Simulation summary

## ScAgZn2 (F-43m)
r2SCAN+SOC results
density of states within about 0.4 eV of the Fermi level: 0.391 states/eV per atom

## Mo3NbS7Se (Pm, No. 6), Cr_Mo (next to 6 S), site fraction 1/6
r2SCAN meta-GGA results
density of states within about 0.4 eV of the Fermi level: 0.212 states/eV per atom
spin polarisation near the Fermi level: -28.68 %
net spin moment of the cell: 1.246 μB
largest spin moment on one atom: 1.875 μB

## Sc2AlN (P63/mmc), In substituting for Al, 1 in 8
r2SCAN meta-GGA results
substitution energy: -0.3 eV

## NbHfTe4 (P-3m1, No. 164), V_Nb (q = 0), 24-atom supercell, elemental reference states
r2SCAN+D3(BJ) results
formation energy: 2.5 eV

## CuAu2Pd5 (I4/mmm, No. 139), Pt_Pd (next to 4 Au and 8 Pd), site fraction 1/20
r2SCAN meta-GGA results
lattice constant a: 5.520 Å
lattice constant c: 7.978 Å
mean distance from the doped site to its 12 nearest neighbours: 2.781 Å
change in volume per atom: 0.067 %

## Al2Cu2Ca (I4/mmm, No. 139)
r2SCAN meta-GGA results
computed band gap: 0.0 eV

## CaMn2NAs (Cmcm)
r2SCAN+rVV10 results
largest spin moment on one atom: 3.305 μB

## Fe2MnSi (Fm-3m, No. 225), Be_Fe, x_Be = 6.25%
r2SCAN meta-GGA results
remark: doubtful
density of states within about 0.4 eV of the Fermi level: 0.630 states/eV per atom
spin polarisation near the Fermi level: 81.84 %
net spin moment of the cell: 24 μB
largest spin moment on one atom: 2.814 μB